DFT results

| Formula | Space group | Case | Theory | Remark | Surface energy [J/m²] |
|---|---|---|---|---|---|
| monoclinic Pb$_2$RuBiO$_6$ | P2$_1$/c | (001) slab, 4.2 Å film | hybrid DFT (HSE06) | not the ground state | 0.7 |